DFT results

formula, symmetry, system, method, remark, c-axis phonon thermal conductivity κ_ph at room temperature [W/m-K]
hexagonal AsTeBr, P6₃mc, -, rev-vdW-DF2, doubtful, 0.800
rhombohedral Cd₂Zn₃S₄Te, R3m, -, r²SCAN, doubtful, 0.968
rhombohedral PbGeSi₈, R3m, -, r²SCAN, "doubtful; metallic, and in good metals electrons carry most of the heat; the lattice part leaves out scattering by electrons, so may be too high", 5.514
In4Al3P4Sb3, R3m, -, r²SCAN, doubtful, 8.403
tetragonal In₆PAs₅, P-4m2, -, PBEsol, doubtful: two programs disagree under PBEsol, 16.23
rhombohedral Al₃B₂As₅, R3m, -, PET-MAD-S 1.6 (machine-learned potential), "doubtful: the k-mesh, or the interpolation on it, may be too coarse", 37.88
MgCd3S4, P-4m2, -, PBEsol, doubtful: two programs disagree under PBEsol, 6.990
trigonal In₆PAs₃Sb₂, P3m1, -, r²SCAN, "doubtful; metallic, and in good metals electrons carry most of the heat; the lattice part leaves out scattering by electrons, so may be too high", 8.843
tetragonal Ti₂N₂O, I4/mmm, -, r²SCAN, doubtful, 22.73
In5AlN6, P-4m2, -, PBEsol, doubtful, 43.39
trigonal HfSnSe₄, P-3m1, 2/2 superlattice, rVV10, doubtful, 0.728
tetragonal ordered Mg₀.₅Zn₀.₅O, P4/nmm, -, PBEsol, doubtful: two programs disagree under PBEsol, 10.33